{"formula": "NaScPb2O6", "sg": "R3", "case": "+1% biaxial strain in the (10-10) plane, other dimensions held", "xc": "HSE12s", "calculated band gap Eg [eV]": 1.97}
{"formula": "AlB4As5", "sg": "R3m, No. 160", "xc": "HSE06 hybrid DFT", "calculated band gap Eg [eV]": 0.49}